{"compound": "germanium(IV) sulfide", "space_group": "P42/nmc", "method": "PBE+D3(BJ)", "remark": "without LO-TO splitting", "highest zone-center phonon [cm⁻¹]": 449}
{"compound": "HCdOCl", "space_group": "P63mc", "method": "HSE06@PBE", "calculated band gap [eV]": 3.84}
{"compound": "ZrTaNbN3", "space_group": "Imm2", "system": "uniaxial strain ε = +0.5% along [100]", "method": "PBE", "density of states within about 0.2 eV of the Fermi level [states/eV per atom]": 0.384, "energy relative to the unstrained cell [meV/atom]": 0.310, "uniaxial stress, positive in tension [GPa]": 1.759}
{"compound": "PbSnSSe", "space_group": "P4/mmm", "method": "r²SCAN", "density [g/cm³]": 6.688, "mean distance to the nearest neighbour [Å]": 2.997, "lattice constant a [Å]": 4.254, "lattice constant c [Å]": 5.994, "mean distance from the Sn site to its 6 nearest neighbours [Å]": 3.004}
{"compound": "Sn3PtS8", "space_group": "C2/m", "method": "r2SCAN+rVV10", "volume [Å³ per atom]": 22.0}
{"compound": "A15 Mo3Ir", "method": "vdW-DF-C09", "remark": "doubtful: it includes the strain energy of another functional's geometry", "formation energy [eV per atom]": -0.09}
{"compound": "SnGe2SiO8", "space_group": "Immm", "system": "uniaxial strain ε = +4.5% along [001]", "method": "PBEsol", "lattice constant a [Å]": 5.778, "lattice constant b [Å]": 6.294, "lattice constant c [Å]": 6.675, "density [g/cm³]": 5.747, "mean distance to the nearest neighbour [Å]": 1.849, "shortest distance from Si to its first shell of neighbours [Å]": 1.750}
{"compound": "La2ScYO6", "space_group": "P21/c", "method": "PBEsol", "electron effective mass [electron masses]": 1.52}
{"compound": "Ga5AlN6", "space_group": "R3", "system": "uniaxial strain ε = -0.5% along [0001]", "method": "PBEsol", "hole mass (harmonic mean over directions) [m_e]": 0.477, "energy relative to the unstrained cell [meV/atom]": 0.320, "uniaxial stress, positive in tension [GPa]": -1.718}
{"compound": "Zn3SiSe", "space_group": "P3m1", "method": "MACE-MPA-0 (machine-learned potential)", "formation energy [eV per atom]": -0.01}
{"compound": "CoCu", "space_group": "Pm-3m", "method": "PBEsol", "density of states within about 0.2 eV of the Fermi level [states/eV per atom]": 0.848, "mean Fermi velocity [10⁵ m/s]": 3.171, "spin polarisation near the Fermi level [%]": -71.95, "largest spin moment on one atom [μB]": 1.407, "energy relative to the P2/m structure [meV/atom]": 130.7}
{"compound": "Fe2CoPt3Ni2", "space_group": "Pmmm", "method": "optB88-vdW", "remark": "doubtful: it includes the strain energy of another functional's geometry", "formation energy [eV per atom]": -0.14}